fcc Ir Σ3(112)[1-10] symmetrical tilt grain boundary with Th solute, substituting for Ir 3.7 Å from the boundary plane, one solute atom per 0.72 nm²; r2SCAN (remark: this method missed its lab check); segregation energy relative to a substitutional site in bulk Ir (negative = favorable segregation): -0.09 eV